Calculated properties

Within r2SCAN ΔSCF on r2SCAN+rVV10 geometries, a Br atom (in Br2Ti; bonded to Ti; accepting an H bond from O; one of 2 alike) of the adsorbed product of the step O-H* + O-TiBr3* → (O)2TiBr2* + HBr (earlier: TiBr4 binds at O-H and loses Br as HBr) on hydroxylated anatase TiO2(001), with 4.7 terminal OH per nm² (coverage 0.78 per nm²) (remark: not checked against measurements; the real surface's full reconstruction is left out; the product may have lower forms) is found to have an E$_B$(Br 3d5/2) − E$_B$(Br 3d5/2, Br bonded to Ti in TiBr$_4$ gas) of -1.36 eV, a Br 3d5/2 CLS in the initial-state approximation, relative to Br bonded to Ti in isolated TiBr$_4$ molecules of -0.44 eV and a Br 3d5/2 core-level shift minus its initial-state part, relative to Br bonded to Ti in gas-phase TiBr$_4$ of -0.92 eV.